Calculated properties

Task: estimate the DFT-PBEsol result for Co at the Mn position in MnAu₅Al in P4/mmm, tetragonal (site fraction 1/4).
Answer: density of states within about 0.4 eV of the Fermi level 0.481 states/eV per atom, spin polarisation near the Fermi level 18.92 %, net spin moment of the cell 2.635 μB and largest spin moment on one atom 4.246 μB

Q: What does hybrid DFT (HSE06) give for the (100) face of Rh2O3(II)-type gallium sesquioxide (thickness t = 7.4 Å)?
A: The ionization energy is 7.47 eV.

Task: estimate the hybrid DFT (HSE06) result for the (11-20) face of CaBSi in P-6m2, hexagonal (thickness t = 8.8 Å) (remark: doubtful).
Answer: density of states within about 0.2 eV of the Fermi level 0.294 states/eV per atom

Task: estimate the DFT-PBEsol result for the (100) face of ZrTiCu in P4/nmm, tetragonal (thickness t = 4.6 Å).
Answer: density of states within about 0.2 eV of the Fermi level 1.430 states/eV per atom

Task: estimate the PET-OMat-S (machine-learned potential) result for ordered Cd₀.₅Zn₀.₅Se₀.₈₇₅Te₀.₁₂₅ in P3m1, trigonal.
Answer: formation energy -0.61 eV per atom

Q: What does hybrid DFT (HSE06) give for Cs2Li2CdHgSe4 in C222?
A: The computed band gap is 2.14 eV.

Q: What does DFT-PBEsol give for Cd at the Ga position (12-fold site) in CaPtGa₅ in P4/mmm, tetragonal (site fraction 1/20)?
A: The substitution energy is 0.15 eV.

Task: estimate the HISS result for the (010) face of K₂BaCd₂Te₄ in C2/m, monoclinic (thickness t = 9.2 Å).
Answer: computed band gap 1.68 eV

Q: What does hybrid DFT (HSE06) give for the (001) face of Pd₆CuAl₂ in Fmmm, orthorhombic (thickness t = 6.1 Å)?
A: The density of states within about 0.2 eV of the Fermi level is 0.310 states/eV per atom.

Task: estimate the PBEsol+D3(BJ) result for KBr₃ (potassium tribromide) in R-3m, rhombohedral.
Answer: volume 43.1 Å³ per atom

Q: What does DFT (r2SCAN) give for the (001) face of Au₂Ag₃ in Immm, orthorhombic (thickness t = 7.2 Å)?
A: The work function is 4.13 eV.

Q: What does DFT (LDA) give for CaIr₂O₆ in P-31m, trigonal?
A: The density of states within about 0.2 eV of the Fermi level is 0.875 states/eV per atom, the spin polarisation near the Fermi level is 51.16 % and the largest spin moment on one atom is 0.529 μB.

Q: What does DFT (r2SCAN) give for NiV₂F₁₂ in P-1, triclinic?
A: The largest spin moment on one atom is 1.753 μB.

Task: estimate the DFT (LDA) result for vanadium at the Si position (site 5 of 5) in 15R-carborundum in R3m, rhombohedral (site fraction 1/35).
Answer: net spin moment of the cell 1.002 μB and largest spin moment on one atom 0.854 μB

Q: What does DFT (r2SCAN) give for Ga substituting for Pt in L10 CoPt in P4/mmm (1 in 16)?
A: The substitution energy is -0.17 eV.

Task: estimate the MACE-MPA-0 (machine-learned potential) result for the (010) surface of SnGeTe3 in Ima2 (6.3 Å film).
Answer: surface energy 0.08 J/m²

Q: What does mTASK give for the (100) face of ordered Ga₀.₂Al₀.₈P₀.₈As₀.₂ in Imm2, orthorhombic (thickness t = 7.8 Å)?
A: The ionization energy is 5.96 eV.

Q: What does hybrid DFT (HSE06) give for Si substituting for Ga in Ca3GaO in Pm-3m (1 in 7)?
A: The substitution energy is -0.58 eV.

Task: estimate the DFT (LDA) result for ordered Cu₂Hf₀.₅Zr₀.₅Se₃ in Pm, monoclinic (remark: doubtful: it includes the strain energy of another functional's geometry).
Answer: formation energy -0.71 eV per atom

Q: What does DFT (r2SCAN) give for a (11-20) film of Hf2ZnN (about 10 Å thick (on the ordered crystal's own axes), with Mn for the outermost Zn) (remark: doubtful)?
A: The work function is 3.30 eV.

Q: What does SevenNet-l3i5 (machine-learned potential) give for ordered BeAl₀.₅Ga₀.₅SiN₃ in P1, triclinic?
A: The bulk modulus is 206 GPa.

Q: What does rVV10 give for Ta3NbS8 in R-3m?
A: The volume is 20.4 Å³ per atom.

Q: What does DFT (r2SCAN) give for the (11-20) face of Al₂BPAs₂ in P3m1, trigonal (thickness t = 7.5 Å)?
A: The ionization energy is 5.39 eV.

Q: What does DFT (r2SCAN) give for the (11-20) face of CaZn₂Bi₂ in P-3m1, trigonal (thickness t = 9.1 Å)?
A: The surface energy is 0.41 J/m².

Task: estimate the HISS result for Hf₅ZrRu₆ in Cmmm, orthorhombic.
Answer: density of states within about 0.4 eV of the Fermi level 0.123 states/eV per atom

Task: estimate the PET-OMat-S (machine-learned potential) result for YScCu in I4mm, tetragonal.
Answer: volume 22.4 Å³ per atom

Q: What does vdW-DF2 give for a neutral W vacancy in CrTiWN3 in P3m1 (24-atom cell)?
A: The density of states within about 0.4 eV of the Fermi level is 0.651 states/eV per atom.

Q: What does DFT (LDA) give for V substituting for Cr in Mg2InCr3S8 in R-3m (1 in 6) (remark: not the ground state; doubtful: the run may have ended in a false, metastable or unconverged electronic or spin state)?
A: The net spin moment of the cell is 15.04 μB and the largest spin moment on one atom is 3.239 μB.

Task: estimate the MS-B86bl result for the (100) face of ordered Sc₂S₀.₅Te₂.₅ in C2/m, monoclinic (thickness t = 8.4 Å) (remark: doubtful: it includes the strain energy of another functional's geometry).
Answer: surface energy 0.15 J/m²

Task: estimate the hybrid DFT (HSE06) result for Co at the Ru position (site 2 of 2) in Ru₂Si in Pnma, orthorhombic (site fraction 1/16).
Answer: density of states within about 0.4 eV of the Fermi level 0.501 states/eV per atom

Task: estimate the DFT (r2SCAN) result for a neutral vacant Te site in Pb₇SSe₄Te₂ in C2/m, monoclinic (cell size N_atoms = 42).
Answer: computed widest gap near the Fermi level 0.412 eV and computed gap between filled and empty levels 0.412 eV

Q: What does r2SCAN+rVV10 give for a sheet of GeTe (germanium(II) telluride) in R-3m, rhombohedral (layer count 3)?
A: The mean distance to the nearest neighbour is 2.747 Å, the height between the outermost atoms is 21.15 Å and the mean spacing of the layers is 8.181 Å.